{"compound": "amorphous InGaZnO4 of low density (5.53 g/cm³)", "system": "O atom (bonded to 2 Ga and 1 Zn at 1.82 to 1.97 Å), defect-free, quenched sample 1", "method": "r2SCAN with semicore states", "remark": "such values missed their lab check; a learned potential made the glass", "quadrupole coupling C_Q of ¹⁷O [MHz]": 5.54}